DFT results

amorphous SiO2 surface with 4.1 OH groups per nm², band of the rock of CH3 bonded to Si (the highest in wavenumber of 3 such; 2 modes per cell) at the reacting site after the step O-H* + SiMe3(NC4H8) → O-SiMe2(NC4H8)* + CH4, cell area 1.5 nm² by rev-vdW-DF2 (remark: such values missed their lab check in r2SCAN+rVV10; one small patch, and a learned potential made the glass; the product may have lower forms) → intensity-weighted average harmonic wavenumber 830 cm^-1